First-principles data

triclinic NaGdF4 (space group P1) by r2SCAN+U, at the ground state's structure → predicted Ce³⁺ 5d level position below the host CBM 0.74 eV
trigonal Ba9Ca17PdO27 (space group P3m1) by r2SCAN0 → calculated VBM–CBM gap 4.36 eV
Zr2IrAl3 (space group R-3m), (10-14) surface by r²SCAN → E_surf 2.08 J m⁻²
orthorhombic ScPd2 (131) (space group Fddd) by r²SCAN (remark: on (131), next to Pd and Sc) → E_a(N2(g) dissociative adsorption, r2SCAN) 1.13 eV, dissociation barrier of adsorbed N2 (r2SCAN) 1.54 eV, N2 dissociation TS energy (r2SCAN) 1.128 eV, adsorption energy ΔE_ads of N2 dissociated into neighboring fragments, calculated with r2SCAN -0.27 eV
Sb4SeS2 (space group R-3m) by r2SCAN+D4 → shear modulus G 19 GPa, modulus of elasticity in tension 48 GPa
tetragonal Na4USe5 (space group I4/m) by r²SCAN → elongation of the equilibrium crystal habit 1.2, flatness of the Wulff construction 1, dominant facet family's share of the equilibrium crystal shape (ECS) area 71 %, ⟨γ⟩_Wulff 0.26 J m⁻², energy of formation of a 5 nm nanocrystal -1.247 eV/atom, sphericity Ψ of the equilibrium particle shape 0.80
hexagonal SrZnGe (space group P63/mmc) by r²SCAN → net magnetic moment μ 0.00 μB per atom
Zr15GeO32 (space group P1), (11-3) surface by r²SCAN → E_surf 1.19 J m⁻²
spinel CdAl2O4 (311) by r²SCAN → IP 5.92 eV
Tb2Ir2Ge (space group C2/c) by r²SCAN → volume 20.1 A^3/atom
B2 RhAl (space group Pm-3m) by r²SCAN → ρ_calc 8.17 g cm⁻³, energy above the convex hull of competing phases -177 meV atom⁻¹, cohesive energy 5.68 eV/atom, electronic density of states at the Fermi level N(E_F) 0.22 per eV per atom; vs experiment: density = 8.1 g/cm³ (X-ray)
orthorhombic CaB5O7F3 (space group Cmc21) by r²SCAN → volume 10.3 A^3/atom
ilmenite-type MnSnO3 (space group R-3) by r²SCAN → net magnetic moment μ 0.00 μB per atom
tetragonal Th2Co2Tl (space group P4/mbm) by r²SCAN → volume 21.0 A^3/atom
δ′-Ti2N (100) (space group I41/amd) by r2SCAN+rVV10 → E_surf 2.27 J m⁻²
Ag3VO4 (space group I-42m), (110) surface by r²SCAN (remark: on (110), nearest to Ag and O) → dissociation barrier of adsorbed H2 (r2SCAN) 0.09 eV, adsorption energy ΔE_ads of H2 dissociated into neighboring fragments, calculated with r2SCAN -0.78 eV, H2 dissociation TS energy (r2SCAN) -0.06 eV